Compound  Symmetry  Case  Functional  Remark  E<sub>f</sub> [eV per atom]
EuPd<sub>2</sub>Sn<sub>2</sub>  P4/nmm  -  PBE+U  -  -0.71
NbWN₂Br₂  Cm  -  MACE-MPA-0 (machine-learned potential)  doubtful: it includes the strain energy of another functional's geometry  -0.36
Y<sub>3</sub>Sc<sub>2</sub>InN<sub>6</sub>  P3m1  -  LDA  doubtful: it includes the strain energy of another functional's geometry  -1.77
MgGeTi₂O₆  R3  -  PBE  -  -2.53
Eu<sub>2</sub>Zn<sub>3</sub>Si  Pmc2<sub>1</sub>  -  PBE+U  -  -0.34
TaCu  Pm-3m  -  r2SCAN  doubtful: it includes the strain energy of another functional's geometry  0.19
Sr<sub>2</sub>MoVO<sub>6</sub>  P4/mmm  -  PBE  doubtful: it includes the strain energy of another functional's geometry  -2.54
Sn<sub>2</sub>GeGa<sub>5</sub>  P3m1  -  PBEsol  -  0.11
CdCl<sub>2</sub>  -  two-dimensional crystal  r2SCAN  -  -1.33
Y<sub>3</sub>ScGa<sub>2</sub>N<sub>6</sub>  Pmmm  -  PET-MAD-S 1.6 (machine-learned potential)  -  -1.25
Rb<sub>2</sub>KTaO<sub>8</sub>  I-42m  -  PBEsol  -  -1.51
Cu<sub>2</sub>HgSiSe<sub>4</sub>  I-4  -  PBE+D3(BJ)  doubtful: it includes the strain energy of another functional's geometry  -0.18
Cu<sub>2</sub>PbSnSe<sub>4</sub>  I-4  -  PET-OMat-S+D3(BJ) (machine-learned potential)  -  -0.20
Fe<sub>5</sub>Pt<sub>3</sub>Ni<sub>2</sub>  P2/m  -  r2SCAN  doubtful: it includes the strain energy of another functional's geometry  -0.20
V<sub>4</sub>Au<sub>5</sub>  I4/mmm  -  PET-MAD-S 1.6 (machine-learned potential)  -  0.04
Pd3Co5Si8  Cm  -  r2SCAN  doubtful: it includes the strain energy of another functional's geometry  -0.44